First-principles data

crystal; symmetry; method; remark; X-ray absorption cross section at the first maximum of the nitrogen K edge from the Bethe–Salpeter equation [Mb]
triclinic Ca4HfN4; P-1; the Bethe-Salpeter equation for an X-ray absorption spectrum (on r2SCAN's bands); at one of N's 4 sites; 1.96
Li3BN2; P42/mnm; the Bethe-Salpeter equation for an X-ray absorption spectrum (on r2SCAN's bands); -; 3.71